DFT results

WMnBaO6 (space group P312) / rMGGAC / net magnetic moment 0.33 μB/atom
TaS (space group P63/mmc) / HSE06 / theoretical band gap 0.00 eV
antiperovskite SnCa3O (space group Pm-3m), +1.5% biaxial strain in the (110) plane / LDA / lowest optical phonon at the zone centre (negative if imaginary) 107.5 cm⁻¹
Zn3Sc2Os (space group P4/mmm) / HSE06 / formation energy -0.36 eV/atom
D1a Ni4Mo, +3% biaxial strain in the (001) plane, other dimensions held / HSE06 (remark: without LO-TO splitting) / highest zone-center phonon frequency 233 cm-1
TiWSi (space group Pmmn), on the lattice of WMoSi / PBEsol / electron-phonon coupling constant λ 0.561 / electrons' mean free path at 300 K 3.369 nm
MnSiO3 (space group R-3), on the lattice of MnGeO3 / r²SCAN / mean distance to the nearest neighbour 1.891 Å / mean distance from the Si site to its 6 nearest neighbours 1.850 Å
Zn3PbSe2Te2 (space group Pm) / r2SCAN+SOC (remark: doubtful: it includes the strain energy of another functional's geometry) / formation energy -0.54 eV/atom
GaIn3TeS3 (space group Pm) / PBEsol / transverse speed of sound in a polycrystal 1.991 km/s / elastic Debye temperature 226.8 K
CuGaI4 (space group I-4), at 0.5 GPa / PBEsol+D3(BJ) / theoretical smallest direct gap 1.424 eV
Cs2SF4Cl2 (space group I4/m) / GW (G0W0@r2SCAN) / theoretical band gap 4.66 eV
ZrS3 (space group P21/m), -1.2% biaxial strain in the (001) plane / PET-OMat-S+D3(BJ) (machine-learned potential) / volume 19.8 Å³/atom